Tl3BS3 [P21/m], Tl_S center, at (0.33, 0.25, 0.57), Wyckoff 2e, for the growth condition that minimizes the defect's E_f; r2SCAN with HSE06 band edges (remark: further charges may be stable); charge-state -3 formation energy (EF at the VB maximum) 8.22 eV
Ca4GeN4 [P21/c], Ni on Ge's site, in the growth that favours it most; r2SCAN with HSE06 band edges (remark: further charges may be stable); charge-state -2 formation energy (EF at the VB maximum) 6.12 eV; charge-state -3 formation energy (EF at the VB maximum) 9.41 eV